Calculated properties

## TiSi (Pnma)
PBEsol + defect scattering theory results
remark: not checked against measurements; this defect holds the excess only below a site fraction of about 6e-11 at 400 °C; only the initial slope, as a whole at.% may add far less
Δρ$_0$ per at.% excess Ti, Si-vacancy-compensated, dilute limit: 252 uOhm cm
Δρ$_0$ per at.% excess Si, Ti-vacancy-compensated, dilute limit: 210 uOhm cm